Simulation summary

DFT-r2SCAN gives Ba3Rh2MoO9 in P63/mmc a shear modulus G of 62.5 GPa, an E of 164 GPa, a Poisson coefficient of 0.31, a crystallographic density D_x of 7.03 g cm⁻³, an inverse volume compressibility of 144 GPa and a universal elastic anisotropy index of 0.12.
DFT-r2SCAN gives CrMg5Se6 in C2/m a formation energy per atom of -1.30 eV per atom.
r2SCAN+rVV10 gives RhBa4O2 in Cmcm a volume-specific absorption cross-section σ_abs/V of a small sphere in H₂O (400–700 nm) of 23 μm²/μm³ and a volume-specific absorption cross-section σ_abs/V of a small sphere in H₂O (700–1350 nm) of 3.7 μm²/μm³.
DFT-r2SCAN gives Ag2AcF6 in C2/m an unsigned on-site spin magnetic moment (Ag, w/ SOC) of 0.31 μ_B and a total spin mag. moment incl. SO coupling of 0.99 μB per formula unit.
DFT-r2SCAN predicts that InPtPdLa in P-3m1 has a Fermi-level DOS projected onto La 5d orbitals (per eV per La atom) of 0.56, a Fermi-level DOS projected onto La 4f orbitals (per eV per La atom) of 0.071, a Fermi-level DOS projected onto Pd 4d orbitals (per eV per Pd atom) of 0.16, a Fermi-level DOS projected onto Pt 5d orbitals (per eV per Pt atom) of 0.16, a Fermi-level DOS projected onto In 5s orbitals (per eV per In atom) of 0.050 and a Fermi-level DOS projected onto In 5p orbitals (per eV per In atom) of 0.64.
DFT-r2SCAN gives TiHfCSe in P-6m2 a shear modulus G of 120 GPa, an E of 290 GPa, a Poisson coefficient of 0.21, a crystallographic density D_x of 8.97 g cm⁻³, an inverse volume compressibility of 167 GPa and a universal elastic anisotropy index of 0.05.
r2SCAN+rVV10 gives C20H8Cl2N4O4 in P21/c an average C Bader charge of 0.46 e, an average H Bader charge of 0.13 e, an average O Bader charge of -1.19 e, an average N Bader charge of -1.28 e and an average Cl Bader charge of -0.23 e.
DFT-r2SCAN gives Ba2PrSbO6 in R-3 a magnitude of C_Q(Sb) of 2.71 MHz, a highest nuclear quadrupole resonance frequency of antimony of 0.812 MHz, a principal EFG component V_zz at the O site of 6.28 ×10²¹ V/m², an EFG asymmetry (O) of 0.14, a magnitude of C_Q(O) of 3.89 MHz and a highest nuclear quadrupole resonance frequency of oxygen of 1.16 MHz.
DFT-r2SCAN gives Ga6Y2La in P6/mmm (remark: metallic, and in good metals electrons carry most of the heat) a Pugh ratio (K/G) of 1.29, a speed of longitudinal sound waves of 5.09 km/s, a transverse sound velocity of 3.14 km/s, an average acoustic velocity of 3.46 km/s, a T_Debye of 369 K and a glass limit of κ_lat of 0.81 W/mK.
DFT-r2SCAN predicts that Pt2RhV in Ama2 has a ρλ product along the least favorable axis of 21.6 ×10⁻¹⁶ Ω m² and a transport spin polarization P_t of 50 %.
r2SCAN+rVV10 gives ReTl2Br6 in Fm-3m a calculated minimum vertical gap between the valence and conduction bands of 1.80 eV and a calculated fundamental gap including spin–orbit effects of 1.40 eV.
DFT-r2SCAN gives Zn2Ga5 in R-3m a ρλ product along the least favorable axis of 8.03 ×10⁻¹⁶ Ω m².